CsMnP₄O₁₂ (space group P2₁) was studied in r2SCAN+U, where its magnetization M equals 0.22 μB per atom.
Within DFT-r2SCAN, LaMg₅Cu₂ (space group Immm) is found to have a Vzz(La) of 11.5 ×10²¹ V/m², a La-site field-gradient asymmetry parameter of 0.31, an absolute value of the nuclear quadrupole coupling constant of lanthanum of 57.2 MHz, a max. NQR freq. (La) of 12.1 MHz, a Vzz(Cu) of 0.42 ×10²¹ V/m² and a Cu-site field-gradient asymmetry parameter of 0.17.